compound, symmetry, system, theory, remark, result
Nb5BGe3, "P63/mcm, hexagonal", "neutral vacancy on the niobium sublattice (VNb) (17-fold site), 36-site supercell", AM05, -, density of states within about 0.4 eV of the Fermi level 0.472 states/eV per atom
titanium iron cobalt antimonide (Ti2FeCoSb2), "P-4m2, tetragonal", "tungsten substituting for titanium (WTi), substitution level 1/8", DFT (r2SCAN), -, density of states within about 0.4 eV of the Fermi level 0.323 states/eV per atom; spin polarisation near the Fermi level -68.15 %; net spin moment of the cell 2 μB; largest spin moment on one atom 1.555 μB
magnesium hafnium indium carbide (MgHf4InC2), "P-6m2, hexagonal", "cadmium substituting for indium (CdIn), substitution level 1/4", r²SCAN+SOC, -, density of states within about 0.4 eV of the Fermi level 0.460 states/eV per atom
Y-Ag compound YAg5, "F-43m, cubic", "neutral vacancy on the yttrium sublattice (VY), 24-site supercell", DFT (LDA), -, density of states within about 0.4 eV of the Fermi level 0.469 states/eV per atom
L10 MnAl, -, "bismuth substituting for manganese (BiMn), substitution level 1/16", DFT-PBEsol, -, density of states within about 0.4 eV of the Fermi level 0.597 states/eV per atom; spin polarisation near the Fermi level -34.90 %; net spin moment of the cell 33.86 μB; largest spin moment on one atom 2.491 μB
Co-Cu compound Co5Cu2, "P3m1, trigonal", "platinum substituting for cobalt (PtCo) (site 10 of 10), Pt doping level: 10%", DFT (r2SCAN), -, density of states within about 0.4 eV of the Fermi level 0.652 states/eV per atom; spin polarisation near the Fermi level -57.87 %; net spin moment of the cell 15.74 μB; largest spin moment on one atom 1.837 μB
Co2FeAl, Fm-3m, "Ge substituting for Al, 1 in 8", HLE17, doubtful, density of states within about 0.4 eV of the Fermi level 0.244 states/eV per atom; spin polarisation near the Fermi level 32.14 %
titanium tungsten molybdenum telluride (Ti2WMoTe8), "P-6m2, hexagonal", "neutral vacancy on the tellurium sublattice (VTe) (site 1 of 4), 48-site supercell", MS-PBEl, -, density of states within about 0.4 eV of the Fermi level 0.292 states/eV per atom
scandium rhodium nickel boride (ScRhNi2B), "P4/mmm, tetragonal", "neutral interstitial oxygen (O_i), 30-site supercell", DFT-PBEsol, -, density of states within about 0.4 eV of the Fermi level 0.507 states/eV per atom
lanthanum scandium rhodium silicide (LaScRhSi2), "I-4m2, tetragonal", "neutral vacancy on the rhodium sublattice (VRh), 25-site supercell", AM05, -, density of states within about 0.4 eV of the Fermi level 0.461 states/eV per atom
Y-Pd-Al compound YPd5Al2, "Fmmm, orthorhombic", "tin substituting for aluminum (SnAl), substitution level 1/8", N12, -, density of states within about 0.4 eV of the Fermi level 0.273 states/eV per atom
A15 V3Al, -, "arsenic substituting for aluminum (As_Al), As doping level: 25%", DFT (r2SCAN), -, density of states within about 0.4 eV of the Fermi level 1.184 states/eV per atom; spin polarisation near the Fermi level -16.51 %; net spin moment of the cell 5.069 μB; largest spin moment on one atom 0.333 μB
Hf2TiRh2NiAl3, "Amm2, orthorhombic", "neutral vacancy on the rhodium sublattice (VRh), 27-site supercell", hybrid DFT (HSE06), -, density of states within about 0.4 eV of the Fermi level 0.363 states/eV per atom
Ti-Al compound TiAl3, "P63/mmc, hexagonal", "neutral vacancy on the titanium sublattice (VTi), 48-site supercell", MVS, -, density of states within about 0.4 eV of the Fermi level 0.438 states/eV per atom
Ti-Mn-In compound Ti2MnIn, "P4/mmm, tetragonal", "mercury substituting for indium (HgIn), substitution level 1/8", r²SCAN+SOC, -, density of states within about 0.4 eV of the Fermi level 0.541 states/eV per atom
ScCoAl5, P4/mmm, "neutral Al vacancy (12-fold site), 28-atom cell", DFT (LDA), -, density of states within about 0.4 eV of the Fermi level 0.387 states/eV per atom